Simulation summary

According to PBE0-D3(BJ)//ωB97X-D3(BJ), an intermediate of the gas-phase reaction MoO2Br2 + SiH3OSiOSiH3 → MoO2(SiBr(OSiH3)2)Br (singlet, with both the old and the new bonds; second reactant: a molecular model of a twofold Si, which is a silylene; surface modeled: silica) (remark: not checked against measurements) has an enthalpy relative to the separated reactants at 298 K of -124.3 kJ/mol. At the ωB97M-V//ωB97X-D3(BJ) level, an intermediate in the gas-phase ligand-exchange reaction WF6 + BCl3 → WClF5 + BCl2F (singlet, with both the reactant and the product bonds) (remark: not checked against measurements) shows an enthalpy relative to the separated reactants at 298 K of 57.3 kJ/mol. At the PW6B95-D3(BJ)//ωB97X-D3(BJ) level, the product complex of the gas-phase protolysis Ru(dmpd)2 + HCl → Ru(dmpd)Cl + Hdmpd (singlet; Hdmpd: 2,4-dimethyl-1,3-pentadiene, dmpd: 2,4-dimethylpentadienyl) (remark: not checked against measurements) shows an enthalpy relative to the separated reactants at 298 K of -58.9 kJ/mol. At the ωB97M-V//ωB97X-D3(BJ) level, an intermediate of the gas-phase addition WO2Cl2 + HCHO → W(HCOO)(OH)Cl2 (singlet, whose only reacting bonds are the old H-C and the new C-O) (remark: not checked against measurements; strong spin-orbit coupling is left out) shows an enthalpy relative to the separated reactants at 298 K of -30.9 kJ/mol. At the PBE0-D3(BJ)//ωB97X-D3(BJ) level, the reactant complex of the gas-phase abstraction WH2Cp2 + OH → WHCp2 + H2O (calculated as a doublet) (remark: not checked against measurements; strong spin-orbit coupling is left out) shows an enthalpy relative to the separated reactants at 298 K of -125.0 kJ/mol. At the PBE0-D3(BJ)//ωB97X-D3(BJ) level, the reactant complex of the gas-phase oxidative addition NbCp(CO)3 + NH3 → NbH(NH2)Cp(CO)3 (singlet spin state) (remark: not checked against measurements) shows an enthalpy relative to the separated reactants at 298 K of -119.8 kJ/mol. According to PW6B95-D3(BJ)//ωB97X-D3(BJ), the product complex (PC) for the silylation InF3(g) + SiH4(g) → In(SiH3)F2(g) + HF(g) (singlet spin state) (remark: not checked against measurements) has an enthalpy relative to the separated reactants at 298 K of -81.9 kJ/mol. At the PW6B95-D3(BJ)//ωB97X-D3(BJ) level, the reactant complex of the gas-phase protolysis MoOCl4 + (CH3)2NNH2 → MoO(CH3N(CH3)NH)Cl3 + HCl (singlet spin state) (remark: not checked against measurements) shows an enthalpy relative to the separated reactants at 298 K of -80.5 kJ/mol. At the r2SCAN-D4//ωB97X-D3(BJ) level, the product complex of the gas-phase protolysis Ru(C2H5)Cp(CO)2 + HCl → Ru(C2H5)Cl(CO)2 + CpH (singlet spin state) (remark: not checked against measurements) shows an enthalpy relative to the separated reactants at 298 K of 7.7 kJ/mol. At the PBE0-D3(BJ)//ωB97X-D3(BJ) level, the product complex of the gas-phase oxygen transfer CrO2Cl2 + CO → CrOCl2 + CO2 (singlet spin state) (remark: not checked against measurements; spin-contaminated) shows an enthalpy relative to the separated reactants at 298 K of -205.6 kJ/mol. According to PBE0-D3(BJ)//ωB97X-D3(BJ), the reactant complex of the gas-phase reaction Si(CH3)3(NHSi(CH3)3) + C6H5OH → Si(CH3)3(OC6H5) + Si(CH3)3(NH2) (singlet; second reactant: a molecular model of a phenolic hydroxyl; surface modeled: an oxidised carbon mask, or a resist) (remark: not checked against measurements) has an enthalpy relative to the separated reactants at 298 K of -35.1 kJ/mol. According to PW6B95-D3(BJ)//ωB97X-D3(BJ), the product complex of the gas-phase reaction Si(CH3)2(N(CH3)2)2 + cyclo[NHSiH2NHSiH2] → Si(CH3)2(N(CH3)2)(cyclo[NSiH2NHSiH2]) + HN(CH3)2 (singlet; second reactant: a molecular model of a silazane ring of two Si; surface modeled: silicon nitride) (remark: not checked against measurements; a structure keeps a stray imaginary mode) has an enthalpy relative to the separated reactants at 298 K of -65.2 kJ/mol. According to ωB97M-V//ωB97X-D3(BJ), the reactant adduct in the vapor-phase protolysis step BCl3 + (CH3)2NNH2 → BCl2NHN(CH3)2 + HCl (singlet spin state) (remark: not checked against measurements) has an enthalpy relative to the separated reactants at 298 K of -119.6 kJ/mol. According to ωB97M-V//ωB97X-D3(BJ) (ωB97X-V for some structures), an intermediate in the gas-phase ligand-exchange reaction MoBr4 + BH3 → MoHBr3 + BH2Br (spin multiplicity 3, containing both old and new bonds) (remark: not checked against measurements) has an enthalpy relative to the separated reactants at 298 K of -71.0 kJ/mol. According to PW6B95-D3(BJ)//ωB97X-D3(BJ), the MoO2(C2H5)Cl···Al(C2H5)2Cl product complex formed by gas-phase ligand exchange between MoO2Cl2 and Al(C2H5)3 (singlet spin state) (remark: not checked against measurements) has an enthalpy relative to the separated reactants at 298 K of -180.8 kJ/mol. At the ωB97M-V//ωB97X-D3(BJ) level, the reactant complex of the gas-phase oxidative addition Ir(EtCp) + HCl → IrH(EtCp)Cl (in the S = 1 spin state) (remark: not checked against measurements; strong spin-orbit coupling is left out) shows an enthalpy relative to the separated reactants at 298 K of -84.2 kJ/mol.